First-principles data

compound & symmetry & system & theory & remark & result \\
\hline
AlCTi$_2$ & P6$_3$/mmc & Si replacing C & RPBE on r²SCAN geometries & not checked against measurements & E$_{sol}$(Si), μ_Si = E$_{bulk}$(Si), μ$_C$ = E(diamond) 3.45 eV \\
reaction Al(CH3CH(CH2)CH3)3* + Ti(N(CH3)2)2Cl2* → Al(CH3CH(CH2)CH3)3Cl* + Ti(N(CH3)2)2Cl* on Al-terminated γ-TiAl(110) & - & - & harmonic transition-state theory on optB88-vdW//rev-vdW-DF2 & the same calculation in rev-vdW-DF2 missed its lab check on barriers & log10 of the forward rate constant in s⁻¹ at 200 °C, per site at unit coverages 11.1; log10 of the forward rate constant in s⁻¹ at 300 °C, per site at unit coverages 11.7; log10 of the forward rate constant in s⁻¹ at 400 °C, per site at unit coverages 12.1; log10 of the reverse rate constant in s⁻¹ at 300 °C, per site at unit coverages 8.1 \\
reaction of PO(OH)$_2$-OPO(OH)$_2$ (phosphosilicate glass model cluster) with OH⁻ in water to break the P–O bond & - & 1 M etchant, +3 explicit H2O, dissociative route & r²SCAN-D4/SMD//B3LYP-D4 & this method missed its lab check & Gibbs free energy barrier at 25 °C (largest rise from the reactants or any preceding minimum) 110.2 kJ/mol; log10 of the pseudo-first-order Eyring rate constant per bond in s⁻¹ at 25 °C and 1 mol/L etchant -6.5 \\
Si(110) surface with all other surface sites capped by H & - & reaction B2H6(g) → BH3* + BH3(g) (dissociative adsorption) at two bonded surface atoms (bare Si and bare Si), periodic surface cell, 1.25 nm² & RPBE//r²SCAN+rVV10 & r2SCAN+rVV10 missed its lab check on barriers; the products lie above the transition state; the saddle covers only part of the step & surface reaction barrier from the adsorbed reactant, E$_{act}$ 0.29 eV; E$_{TS}$ − E(separated reactants) 0.46 eV; max(E$_j$ − E$_i$) over all states i and later states j of the reaction path, including the desorbed state 0.56 eV \\
La$_3$Pt$_4$Zn$_4$ & Immm & relaxed using the r2SCAN functional, a the shortest axis and c the longest & HSE06 + Boltzmann transport with a constant mean free path & the same calculation in r2SCAN missed its lab check; the mean Hall coefficient's sign depends on the scattering that is assumed; so anisotropic that a polycrystal's value can lie far from the mean & ordinary R$_H$ (B ∥ a, B → 0, 295 K) 2.72 ×10⁻¹⁰ m³/C; ordinary Hall effect (OHE) coefficient in a weak b-axis magnetic field at 295 K (negative for electrons) -1.39 ×10⁻¹⁰ m³/C; ordinary Hall coefficient R$_0$ in the low-field limit (T = 295 K, H ∥ c, negative for electrons) -2.01 ×10⁻¹⁰ m³/C; ordinary Hall coefficient R$_0$ in the weak-field limit at 295 K, averaged over directions (negative for electron-like carriers) -0.225 ×10⁻¹⁰ m³/C \\
polar orthorhombic (Pca21) ZrO$_2$ with La on 6.25% of the cation sites and compensating vacancies on 1.56% of the O sites, with the dopants filling adjacent cation planes in turn, normal to the polar phase's b axis & - & Zr$_{30}$La$_2$O$_{63}$ supercell, zero stress & HSE06 hybrid DFT & not checked against measurements & lattice constant a 5.302 Å; lattice constant b 5.086 Å; unit-cell parameter c 5.125 Å \\
gas-phase dissociative ionization e⁻ + SiCl(NMe2)3 → Si(NMe2)3⁺ + Cl + 2 e⁻ & - & - & PBE0-D3(BJ)//ωB97X-D3(BJ) & not checked against measurements & E$_{th}$ (thermochemical, 0 K) 9.97 eV \\
monoclinic ZrO2 & P21/c & C on O's site next to N on O's site, charge +1, on the O site with 3 Zr at 2.05 to 2.16 Å & r2SCAN meta-GGA & such values missed their lab check & O 1s XPS binding energy shift from the pristine host (initial-state approximation, one atom 3.4 Å away from the defect center) 0.50 eV; O 1s XPS binding energy shift from the pristine host (initial-state approximation, one atom 3.5 Å away from the defect center) 0.17 eV; O 1s XPS binding energy shift from the pristine host (initial-state approximation, one atom 3.6 Å away from the defect center) 0.26 eV; O 1s XPS binding energy shift from the pristine host (initial-state approximation, one atom 4.0 Å away from the defect center) 0.34 eV; O 1s XPS binding energy shift from the pristine host (initial-state approximation, one atom 4.4 Å away from the defect center) 0.34 eV \\